Computed values

Compound & Space group & Case & Functional & Remark & Result \\
\hline
MnFeAl & P4/nmm & - & PBEsol & - & mean density of states in a window of roughly ±0.2 eV centred on E$_F$ 0.992 states/eV per atom; spin polarization near the Fermi level 33.53 %; modulus of rigidity (Hill average) 112.3 GPa; Hill Young's modulus E$_H$ 278.7 GPa; second-order elastic constant C$_{11}$ 293.7 GPa; second-order elastic constant C$_{12}$ 90.28 GPa \\
Pd$_3$TeS$_2$Se$_3$ & P3m1 & - & HSE06+D3(BJ) & - & mean density of states in a window of roughly ±0.2 eV centred on E$_F$ 0.324 states/eV per atom \\
TaS & P6$_3$/mmc & - & PBEsol+SOC & - & mean density of states in a window of roughly ±0.2 eV centred on E$_F$ 0.610 states/eV per atom \\
ZrW$_2$S$_2$Se$_4$ & C2 & - & r2SCAN+rVV10 & - & mean density of states in a window of roughly ±0.2 eV centred on E$_F$ 0.616 states/eV per atom \\
NiPtGe & F-43m & - & LDA & - & mean density of states in a window of roughly ±0.2 eV centred on E$_F$ 0.548 states/eV per atom; ⟨v$_F$⟩ 5.298 10⁵ m/s \\
TiRuW$_2$N$_4$ & Amm2 & - & r2SCAN+SOC & - & mean density of states in a window of roughly ±0.2 eV centred on E$_F$ 0.424 states/eV per atom \\
BaPtSn & P-6m2 & - & WC & - & mean density of states in a window of roughly ±0.2 eV centred on E$_F$ 0.701 states/eV per atom; ⟨v$_F$⟩ 4.902 10⁵ m/s \\
LaAuZn2Sn & I4mm & - & HSE06 & - & mean density of states in a window of roughly ±0.2 eV centred on E$_F$ 0.351 states/eV per atom \\
rutile-type IrO$_2$ & - & +3% strain along [001], no Poisson relaxation & HSE06 & - & mean density of states in a window of roughly ±0.2 eV centred on E$_F$ 0.405 states/eV per atom \\
Nb3Pd & Cmmm & - & AM05 & doubtful & mean density of states in a window of roughly ±0.2 eV centred on E$_F$ 0.879 states/eV per atom \\
TaNbVSi$_6$ & P2 & - & PBEsol & - & mean density of states in a window of roughly ±0.2 eV centred on E$_F$ 0.431 states/eV per atom; modulus of rigidity (Hill average) 149.2 GPa; Hill Young's modulus E$_H$ 354.5 GPa; ν$_{VRH}$ 0.188; polycrystalline longitudinal sound velocity 7.664 km s⁻¹; speed of sound (shear waves, polycrystal) 4.752 km s⁻¹ \\
AgTeF$_6$ & Fm$\bar{3}$m & (111) plane strained biaxially by +2.4%, remaining dimensions unchanged & r2SCAN+rVV10 & - & mean density of states in a window of roughly ±0.2 eV centred on E$_F$ 0.198 states/eV per atom \\
SnSi3Ge4 & P3m1 & - & rMS-RPBEl & - & mean density of states in a window of roughly ±0.2 eV centred on E$_F$ 0.079 states/eV per atom \\
MgPt & P4/mmm & - & SCAN & - & mean density of states in a window of roughly ±0.2 eV centred on E$_F$ 0.226 states/eV per atom \\
Ta$_4$W$_5$ & P$\bar{3}$m1 & - & AM05 & - & mean density of states in a window of roughly ±0.2 eV centred on E$_F$ 0.644 states/eV per atom \\
Ta$_5$Cr & P4/mmm & - & WC & - & mean density of states in a window of roughly ±0.2 eV centred on E$_F$ 1.279 states/eV per atom \\
TaTiSb & P4/nmm & - & r²SCAN & - & mean density of states in a window of roughly ±0.2 eV centred on E$_F$ 0.656 states/eV per atom; orientationally averaged unscreened plasma frequency 4.255 eV; in-plane Drude plasma frequency 4.811 eV; c-axis Drude plasma frequency 2.830 eV; ⟨ρλ⟩ (orientational average) 12.61 10⁻¹⁶ Ω m²; basal-plane ρλ 9.947 10⁻¹⁶ Ω m² \\
ordered W$_{0.5}$Mo$_{0.5}$Si$_2$ & P4/mmm & - & SCAN+rVV10 & - & mean density of states in a window of roughly ±0.2 eV centred on E$_F$ 0.067 states/eV per atom \\
MoCuAl4 & R-3m & - & HSE12 & - & mean density of states in a window of roughly ±0.2 eV centred on E$_F$ 0.344 states/eV per atom \\
Ag$_2$SnSb & R3m & - & LDA & - & mean density of states in a window of roughly ±0.2 eV centred on E$_F$ 0.414 states/eV per atom; ⟨v$_F$⟩ 8.409 10⁵ m/s \\
Ni$_4$Zn$_3$Al & I4/mmm & - & PBEsol & - & mean density of states in a window of roughly ±0.2 eV centred on E$_F$ 0.357 states/eV per atom \\
Zr$_2$TiSi$_6$ & C222 & - & PBEsol+SOC & - & mean density of states in a window of roughly ±0.2 eV centred on E$_F$ 0.468 states/eV per atom \\
Ta5W3 & Cmmm & - & HSE06 & - & mean density of states in a window of roughly ±0.2 eV centred on E$_F$ 0.794 states/eV per atom \\
Ni3Sn-type Ti$_3$In & - & - & r2SCAN+SOC & - & mean density of states in a window of roughly ±0.2 eV centred on E$_F$ 0.834 states/eV per atom \\
La$_2$Pd$_3$ & Immm & - & rev-vdW-DF2+U & - & mean density of states in a window of roughly ±0.2 eV centred on E$_F$ 0.722 states/eV per atom \\
VWCu2 & Cmmm & - & TPSS & - & mean density of states in a window of roughly ±0.2 eV centred on E$_F$ 1.064 states/eV per atom; ⟨v$_F$⟩ 3.531 10⁵ m/s \\
RhNiSb & P4/nmm & - & PBEsol & - & mean density of states in a window of roughly ±0.2 eV centred on E$_F$ 0.166 states/eV per atom; modulus of rigidity (Hill average) 47.29 GPa; Hill Young's modulus E$_H$ 130.8 GPa; second-order elastic constant C$_{11}$ 230.3 GPa; second-order elastic constant C$_{12}$ 166.4 GPa; second-order elastic constant C$_{13}$ 149.7 GPa \\
HfTiZnIn & P4mm & +2.4% (001) biaxial strain & MS-B86bl & - & mean density of states in a window of roughly ±0.2 eV centred on E$_F$ 0.928 states/eV per atom; ⟨v$_F$⟩ 2.579 10⁵ m/s; total energy per atom referenced to zero strain 5.397 meV/atom; average in-plane stress (σ$_{xx}$ + σ$_{yy}$)/2 (tensile > 0) 2.032 GPa \\
L10 NiPd & - & - & optB88-vdW & - & mean density of states in a window of roughly ±0.2 eV centred on E$_F$ 1.650 states/eV per atom; ⟨v$_F$⟩ 2.712 10⁵ m/s; spin polarization near the Fermi level -76.09 %; max. atomic spin moment m$_s$ 0.774 μ_B \\
As5P3 & P3m1 & +3% uniaxial strain along [11-20] & r2SCAN+rVV10 & - & mean density of states in a window of roughly ±0.2 eV centred on E$_F$ 0.132 states/eV per atom \\
SrNi$_2$Zn$_3$ & P6/mmm & - & LAK & - & mean density of states in a window of roughly ±0.2 eV centred on E$_F$ 0.529 states/eV per atom \\
InAg$_2$Sb & R$\bar{3}$m & - & r2SCAN+rVV10 & - & mean density of states in a window of roughly ±0.2 eV centred on E$_F$ 0.344 states/eV per atom; ⟨v$_F$⟩ 8.845 10⁵ m/s \\